r2SCAN run on TiFe4Ga (F-43m) finished: volume dependence of the magnetic moment, ∂ln m/∂ln V = 1.30, bulk modulus under hydrostatic loading = 144 GPa
r2SCAN+rVV10 run on Sn2NbCl8 (C2/m) finished: formation energy per atom = -1.36 eV per atom
r2SCAN+rVV10 run on CsRbZn2As2 (P-3m1) finished: n-type DOS effective mass = 0.14 m₀, effective density of states in the conduction band at 300 K = 1.3e+18 per cm³, gap to the next-higher conduction band = 0.54 eV, hole mass = 0.41 m₀, hole DOS effective mass = 1.2 m₀, valence band effective density of states Nv at 300 K = 3.2e+19 per cm³
r2SCAN run on Y2SiO4(CO3) (P-1) finished: zz component of the Si electric-field-gradient tensor in its principal axis system = 1.91 ×10²¹ V/m², silicon electric field gradient (EFG) asymmetry parameter = 0.44, zz component of the C electric-field-gradient tensor in its principal axis system = 3.09 ×10²¹ V/m², carbon electric field gradient (EFG) asymmetry parameter = 0.10
r2SCAN run on Cs3GdV2O8 (P-3m1) finished: minimum V–O interatomic distance = 1.66 angstrom, minimum Gd–O interatomic distance = 2.31 angstrom, minimum Cs–O interatomic distance = 2.92 angstrom
r2SCAN run on La2Mg3Ag9 (C222) finished: bulk resistivity times mean free path along the axis where the product is largest = 22.2 ×10⁻¹⁶ Ω m²
r2SCAN+rVV10 run on Ba2In2Bi2Sb (C2/m) finished: Ba 5d contribution to N(EF) in states per eV per Ba atom = 0.15, In 5s contribution to N(EF) in states per eV per In atom = 0.076, In 5p contribution to N(EF) in states per eV per In atom = 0.24, Bi 6s contribution to N(EF) in states per eV per Bi atom = 0.037, Bi 6p contribution to N(EF) in states per eV per Bi atom = 0.39, Sb 5s contribution to N(EF) in states per eV per Sb atom = 0.005
r2SCAN+rVV10 run on Rb2EuBr5 (Pnma), Mössbauer hyperfine parameters of 151Eu finished: δ(Eu) relative to EuF3 = -2.9 mm/s
r2SCAN run on HfNbMnFe (P4mm) finished: average atomic basin volume of hafnium from Bader analysis = 13.8 Å^3, average atomic basin volume of niobium from Bader analysis = 14.5 Å^3, average atomic basin volume of manganese from Bader analysis = 15.4 Å^3, average atomic basin volume of iron from Bader analysis = 15.7 Å^3
r2SCAN run on TiV7 (R-3m) finished: ħω_p = 4.95 eV, √⟨v_F²⟩ = 3.14 ×10⁵ m/s, ρ0 × λ = 6.72 ×10⁻¹⁶ Ω m², ωp,min = 4.92 eV, maximum plasma frequency = 4.96 eV, ρλ product along the best axis = 6.68 ×10⁻¹⁶ Ω m²
r2SCAN run on Ba4Rh3NbO12 (R-3m) finished: unscreened Drude plasma frequency ħω_p = 0.17 eV, lowest plasmon excitation energy = 1.55 eV, width of the transparency window above the plasmon = 1.20 eV, fraction of incident sunlight absorbed by an opaque specimen = 76 %, visible light transmittance of a 10 nm film = 86 %, hyperbolic spectral bandwidth Δ(ħω) = 0.22 eV
r2SCAN run on Mg2RhAg (P4/mmm) finished: minimum Mg–Rh interatomic distance = 2.68 angstrom, minimum Mg–Ag interatomic distance = 2.86 angstrom